First-principles data

formula  symmetry  method  result
Pd3AuGa4  R3  r2SCAN  average volume of palladium atoms by Bader partitioning 17.1 Å³; average volume of gold atoms by Bader partitioning 19.7 Å³; average volume of gallium atoms by Bader partitioning 12.7 Å³
hexagonal Ho₅Tl₃  P6₃/mcm, No. 193  r2SCAN  average volume of holmium atoms by Bader partitioning 21.8 Å³; average volume of thallium atoms by Bader partitioning 39.3 Å³
Mn4Ni15Ga  P4/mmm  r2SCAN  average volume of manganese atoms by Bader partitioning 10.0 Å³; average volume of nickel atoms by Bader partitioning 11.5 Å³; average volume of gallium atoms by Bader partitioning 10.9 Å³
orthorhombic SrRhPt  Imma, No. 74  r2SCAN  average volume of strontium atoms by Bader partitioning 16.5 Å³; average volume of rhodium atoms by Bader partitioning 19.6 Å³; average volume of platinum atoms by Bader partitioning 21.9 Å³